Computed values

Crystal & Symmetry & System & Functional & Result \\
\hline
Cu$_3$NiNbTi$_3$ & #25 & - & DFT-r2SCAN & V/N 14 Å^3/atom \\
GaAl4P2As3 & I-4m2 & neutral As vacancy (site 2 of 2), 50-atom cell, from the pure elements & PET-OMat-S+D3(BJ) (machine-learned potential) & E$_f$ 3.5 eV \\
K2Cu3Se4O12 & P-1 & neutral Se vacancy (site 1 of 2), 42-atom cell, from the pure elements & MACE-MPA-0 (machine-learned potential) & E$_f$ 4.1 eV \\
portlandite (CaH$_2$O$_2$) & - & $\mathrm{Vac_{Ca}}$[0], 45 atoms per supercell & SCAN & net μ$_{spin}$ per cell 2 Bohr magnetons; maximum site-projected spin moment 0.209 Bohr magnetons \\